{"compound": "diamond-cubic Ge", "space_group": "Fd-3m", "system": "Au on Ge's site, at the measured lattice, charge -2, spin 1/2, about Cs symmetry, nucleus: Ge with 4 Ge at 2.45 to 2.46 Å, 4.05 Å from the atom with the most spin, mean of 2 alike", "method": "r2SCAN on HSE06 geometries", "remark": "sensitive to the k-mesh; the isotropic part lacks core polarization", "isotropic ⁷³Ge hyperfine coupling a [MHz]": -12.1, "axial ⁷³Ge hyperfine coupling b (A∥ = a + 2b) [MHz]": -1.93}